Calculations on vanadium (V, which isn't a vacancy) on Ga's site in zinc-blende GaAs [F-43m] (charge -1, spin 3/2, about C3v symmetry, nucleus: As with 3 Ga at 2.42 Å and 1 V at 2.50 Å, 2.5 Å from the atom with the most spin) with DFT-HSE06 (remark: the isotropic part lacks core polarization; in a test radical the isotropic part was over 25% off the all-electron value) yield an arsenic-75 hyperfine tensor eigenvalue with the smallest absolute value of -22.1 MHz, a principal HFCC A(⁷⁵As), intermediate in magnitude of -22.1 MHz and a ⁷⁵As principal hyperfine coupling constant of largest magnitude of -32.5 MHz.